Calculated properties

At the r2SCAN ΔSCF on r2SCAN+rVV10 geometries level, a C atom (bonded to 3 H and N; one of 8 alike) of intact adsorbed Hf(NMe2)4 on (100) surface of Si0.5Ge0.5 with each dimer capped by OH at silicon and H at germanium, the groups alternating sides along the row (surface coverage 0.82 nm⁻²) (remark: not checked against measurements; one random arrangement of the alloy; at best metastable, as a reacted form is lower) shows a core-level shift of C 1s, referenced to C bonded to 3 H and N in isolated Hf(NMe2)4, mean of 8 such atoms of -0.50 eV, a C 1s ΔEi, initial-state part, relative to C bonded to 3 H and N in gaseous Hf(NMe2)4, averaged over 8 such atoms of 0.48 eV and a screening (final-state) component of the C 1s XPS shift relative to the 8-atom average for C bonded to 3 H and N in free Hf[N(CH3)2]4 molecules of -0.98 eV.
According to RPBE//r2SCAN+rVV10, the etch step *NiBr + *Br → NiBr2(g) (the Ni is an adatom, and takes Br from the terrace) on Ni(111) with 4.8 Br/nm² on the terrace (surface area of 0.83 nm² per cell) (remark: not checked against measurements; another form of the site takes a further ligand with no barrier; the open-shell product is less sure) has a ΔE to the separated products of 0.85 eV.
At the r2SCAN ΔSCF level, an O atom (neighbours Ga at 1.84 Å (which has 4 O), Ga at 1.88 Å (4 O), Zn at 2.00 Å (5 O)) in In-Ga-Zn oxide (amorphous, 3:2:1 metal atomic ratio) (no defects, quench #8) (remark: not checked against measurements; a learned potential made the glass) shows an O 1s XPS binding energy shift vs. the mean over O atoms in the defect-free film of 0.28 eV.
According to TASK on r2SCAN geometries, MgZnO2:W (Pmc2₁, No. 26) with W substituting for 3.12% of the Mg (6.6×10²⁰ cm⁻³) (long-range-ordered alloy, q = 0 dopant with periodic images, r2SCAN lattice of the undoped host, site point group m, no SOC) (remark: not checked against measurements; another form is close in energy, and other methods may prefer it) has a change in VBM energy due to doping, with the host atom cores as reference of -0.015 eV, a retained spectral weight at the valence band maximum (VBM) of 93 %, a VBM weight on W of 0.1 %, a minority-minus-majority spin splitting of the valence band maximum (VBM) of 0.006 eV, a host-core-aligned shift of the conduction band minimum (CBM) with doping of -0.033 eV and a band-unfolding weight of the CBM state of 84 %.
According to r2SCAN+rVV10, a vacuum-separated ZrO2 (110) slab containing 6 cation planes and constructed from the tetragonal structure (space group P42/nmc) (indices for (a, b, c) = (3.6, 3.6, 5.2) Å, substitutional NH on O sites, 1 per 26 Å² on each side) (remark: not checked against measurements; the bare film is only metastable; it may have no barrier to the lower form; only metastable) has a ΔE_rxn of the bare slab with NH3, evolving H2O, per O exchanged for NH (negative if exothermic) of 0.965 eV.
At the DFT (r2SCAN) level, an O atom (neighbours In at 2.04 Å (which has 6 O), In at 2.08 Å (7 O), In at 2.10 Å (3 O); 2.97 Å from the defect) at an O vacancy with one H 2.5 Å away (charge -1; as H on metal; the missing O was bonded to 3 In; the metals nearest to the vacant site are In at 1.6 Å, In at 1.9 Å, In at 2.2 Å, Ga at 3.2 Å and In at 3.5 Å) in amorphous oxide of In and Ga in the atomic ratio 1:1 (remark: not checked against measurements; a learned potential made the glass; metals trap two of the electrons, and in HSE06 such forms are almost never as stable as charge +1; without the cell's charged background, about 0.2 eV higher per unit of positive charge; with the core hole its sign may differ) shows an O 1s BE shift (initial state only) vs. mean O BE of the defect-free film of -0.42 eV and an initial-state O 1s core-level binding energy shift relative to the same atom in the defect-free structure of -0.48 eV.
According to r2SCAN+rVV10, the reaction Si-N + HCl → Si-Cl + H-N of one molecule with one Si-N bond in hydrogenated amorphous silicon carbonitride (SiCN:H) with 21% H (modelled as Si46N32C26H28) (at one 1.79 Å bond picked for a low product, with the attacked Si bonded to 1 H and 3 N, and the leaving N to 3 Si at angles of 89° and 120° to the bond, in the product) (remark: the glass is a bond-switching model) has a Si–N distance (attacked atom to leaving atom) of 3.65 angstrom, a distance from the molecule-derived Cl to the attacked Si site of 2.07 angstrom, an interatomic distance between the reacting molecule's Cl and the migrating H of 4.17 angstrom and a distance between the leaving N and the transferred H of 1.03 angstrom.
According to rev-vdW-DF2//r2SCAN+rVV10, ClF3 adsorbed on fluorinated bixbyite In2O3(111) with 3.4 bridging F per nm² (coverage 0.56 per nm², reacted: split into FCl (on O) and 2 × F (on In), 2 Cl-F bonds opened) (remark: not checked against measurements; other products may be lower) has a reactive adsorption energy from the gas (negative if exothermic) of -2.40 eV.
According to r2SCAN+rVV10, the reaction AsH2* → AsH* + H* (decomposition of an adsorbed fragment; the group's H moves to a surface Sb atom that is three or more bonds from its site, and its As atom bonds to a surface Ga atom that is two bonds from its site) at two bonded surface atoms (Ga-AsH2 and Sb-H) on otherwise clean GaSb(110) (1.58 nm² cell) (remark: the surface rearranged as it relaxed) has a ΔE_ZPE of activation of -0.09 eV and a change in the calculated reaction energy on including ZPE of -0.02 eV.
At the hybrid DFT (HSE06) level, N on C's site next to interstitial H in 4H-SiC in P63mc (in its lowest form at each charge) (remark: the pair may not be bound; not checked against measurements) shows a (+2/0) CTL above the VBM of 1.18 eV, a pressure derivative of the (+2/0) level position above the valence-band maximum of 0 meV/GPa and a shift per unit pressure of the (+2/0) trap depth measured from the conduction band edge, EC − ET of 2 meV/GPa.
According to harmonic transition-state theory on rev-vdW-DF2, the reaction Al(C2H5)2(dmap)* → Al(C2H5)2* + dmap* on Al/Cu-terminated η2-CuAl(001) (axes b < c < a) (dmap: 1-dimethylamino-2-propoxide) (remark: this method missed its lab check on barriers; no saddle was found on the path) has a log10(k1/s⁻¹), forward step, T = 200 °C of 5.0, a log10(k1/s⁻¹), forward step, T = 300 °C of 6.7, a log10(k1/s⁻¹), forward step, T = 400 °C of 7.9, a log10 of the reverse rate constant in s⁻¹ at 300 °C, per site at unit coverages of 8.8 and a reactive sticking coefficient at 300 °C (log10) of 0.0.
At the optB88-vdW on rev-vdW-DF2 geometries level, an ordered monolayer of the sulfonic acid C6H6O3S (R-SO3H → RSO3* + ½ H2, R = phenyl) on bare (111)-oriented rhodium surface (molecular coverage 4.02 nm⁻², 2 per periodic cell) (remark: this kind of calculation missed its lab check; such changes were mostly too negative; noisy by about 0.05 eV) shows a work function shift relative to the uncoated surface of -2.61 eV.